First-principles data

Lu5Ir2 (space group C2/c, monoclinic) (r2SCAN-relaxed structure, b < c < a) was studied in HSE06, where its product ρλ of resistivity and mean free path (constant mean free path, from the conductivity's mean over directions) equals 34.4 ×10⁻¹⁶ Ω m².

Hf3Al3C5 (space group P63/mmc, hexagonal) (relaxed using the r2SCAN functional) was studied in r2SCAN + spin-orbit coupling, where its product ρλ of resistivity and mean free path (constant mean free path, along a) equals 22.2 ×10⁻¹⁶ Ω m², its product ρλ of resistivity and mean free path (constant mean free path, along c) equals 1670 ×10⁻¹⁶ Ω m² and its product ρλ of resistivity and mean free path (constant mean free path, from the conductivity's mean over directions) equals 33.0 ×10⁻¹⁶ Ω m².

Within HSE06, HfMoGe (space group Pnma, orthorhombic) (r2SCAN-optimized geometry with lattice parameters b < a < c) is found to have a product ρλ of resistivity and mean free path (constant mean free path, along a) of 24.5 ×10⁻¹⁶ Ω m², a product ρλ of resistivity and mean free path (constant mean free path, along b) of 30.0 ×10⁻¹⁶ Ω m², a product ρλ of resistivity and mean free path (constant mean free path, along c) of 22.8 ×10⁻¹⁶ Ω m² and a product ρλ of resistivity and mean free path (constant mean free path, from the conductivity's mean over directions) of 25.4 ×10⁻¹⁶ Ω m².

Within r2SCAN, Ti2AlN (space group P63/mmc, hexagonal) (remark: not checked against measurements) is found to have a product ρλ of resistivity and mean free path (constant mean free path, along a) of 13.5 ×10⁻¹⁶ Ω m², a product ρλ of resistivity and mean free path (constant mean free path, along c) of 14.3 ×10⁻¹⁶ Ω m² and a product ρλ of resistivity and mean free path (constant mean free path, averaged over directions) of 13.8 ×10⁻¹⁶ Ω m².

Within r2SCAN, KAu5 (space group P6/mmm, hexagonal) (relaxed using the r2SCAN functional) is found to have a product ρλ of resistivity and mean free path (constant mean free path, along a) of 21.5 ×10⁻¹⁶ Ω m², a product ρλ of resistivity and mean free path (constant mean free path, along c) of 12.4 ×10⁻¹⁶ Ω m² and a product ρλ of resistivity and mean free path (constant mean free path, from the conductivity's mean over directions) of 17.3 ×10⁻¹⁶ Ω m².

ScOs2 (space group P63/mmc, hexagonal) (relaxed using the r2SCAN functional) was studied in r2SCAN + spin-orbit coupling, where its product ρλ of resistivity and mean free path (constant mean free path, along a) equals 19.4 ×10⁻¹⁶ Ω m², its product ρλ of resistivity and mean free path (constant mean free path, along c) equals 7.09 ×10⁻¹⁶ Ω m² and its product ρλ of resistivity and mean free path (constant mean free path, from the conductivity's mean over directions) equals 12.3 ×10⁻¹⁶ Ω m².

Within HSE06, C15 LaRh2 (space group Fd-3m, cubic) (relaxed using the r2SCAN functional) is found to have a product ρλ of resistivity and mean free path (constant mean free path) of 17.9 ×10⁻¹⁶ Ω m².

CaGaGe (space group P63/mmc, hexagonal) (relaxed using the r2SCAN functional) was studied in HSE06, where its product ρλ of resistivity and mean free path (constant mean free path, along a) equals 70.0 ×10⁻¹⁶ Ω m², its product ρλ of resistivity and mean free path (constant mean free path, along c) equals 29.6 ×10⁻¹⁶ Ω m² and its product ρλ of resistivity and mean free path (constant mean free path, from the conductivity's mean over directions) equals 48.1 ×10⁻¹⁶ Ω m².

NaCl-type ScSe (relaxed using the r2SCAN functional) was studied in HSE06 (remark: the lattice has imaginary phonons at 295 K in one or more functionals), where its product ρλ of resistivity and mean free path (constant mean free path) equals 9.52 ×10⁻¹⁶ Ω m².

δ-TaN (space group Fm-3m) was studied in PBEsol (remark: not checked against measurements; the phonons aren't converged; the lattice has imaginary phonons at 295 K in one or more functionals), where its product ρλ of resistivity and mean free path (constant mean free path) equals 4.59 ×10⁻¹⁶ Ω m².

La2Te5 (space group Cmcm) (r2SCAN structure, axes a < c < b) was studied in PBEsol (remark: without dispersion, so weakly bound layers or chains may lie too far apart), where its product ρλ of resistivity and mean free path (constant mean free path, along a) equals 16.4 ×10⁻¹⁶ Ω m², its product ρλ of resistivity and mean free path (constant mean free path, along b) equals 37600 ×10⁻¹⁶ Ω m², its product ρλ of resistivity and mean free path (constant mean free path, along c) equals 16.4 ×10⁻¹⁶ Ω m² and its product ρλ of resistivity and mean free path (constant mean free path, from the conductivity's mean over directions) equals 24.7 ×10⁻¹⁶ Ω m².

Within r2SCAN, CaPd2Si2 (space group I4/mmm, tetragonal) (relaxed using the r2SCAN functional) is found to have a product ρλ of resistivity and mean free path (constant mean free path, along a) of 10.9 ×10⁻¹⁶ Ω m², a product ρλ of resistivity and mean free path (constant mean free path, along c) of 11.6 ×10⁻¹⁶ Ω m² and a product ρλ of resistivity and mean free path (constant mean free path, from the conductivity's mean over directions) of 11.1 ×10⁻¹⁶ Ω m².

Within HSE06, Li2CuSn2 (space group I41/amd) (r2SCAN structure) is found to have a product ρλ of resistivity and mean free path (constant mean free path, along a) of 16.4 ×10⁻¹⁶ Ω m², a product ρλ of resistivity and mean free path (constant mean free path, along c) of 21.5 ×10⁻¹⁶ Ω m² and a product ρλ of resistivity and mean free path (constant mean free path, from the conductivity's mean over directions) of 17.8 ×10⁻¹⁶ Ω m².

C36 TiCr2 (space group P63/mmc, hexagonal) (relaxed using the r2SCAN functional) was studied in HSE06, where its product ρλ of resistivity and mean free path (constant mean free path, along a) equals 15.3 ×10⁻¹⁶ Ω m², its product ρλ of resistivity and mean free path (constant mean free path, along c) equals 18.3 ×10⁻¹⁶ Ω m² and its product ρλ of resistivity and mean free path (constant mean free path, from the conductivity's mean over directions) equals 16.2 ×10⁻¹⁶ Ω m².

Within TASK, CsCl-type TiRh (remark: not checked against measurements; the lattice has imaginary phonons at 295 K in one or more functionals) is found to have a product ρλ of resistivity and mean free path (constant mean free path) of 5.36 ×10⁻¹⁶ Ω m².

Y3Os (space group Pnma, orthorhombic) (r2SCAN cell and atomic positions, with b > a > c) was studied in r2SCAN + spin-orbit coupling, where its product ρλ of resistivity and mean free path (constant mean free path, along a) equals 41.3 ×10⁻¹⁶ Ω m², its product ρλ of resistivity and mean free path (constant mean free path, along b) equals 44.0 ×10⁻¹⁶ Ω m², its product ρλ of resistivity and mean free path (constant mean free path, along c) equals 35.1 ×10⁻¹⁶ Ω m² and its product ρλ of resistivity and mean free path (constant mean free path, from the conductivity's mean over directions) equals 39.8 ×10⁻¹⁶ Ω m².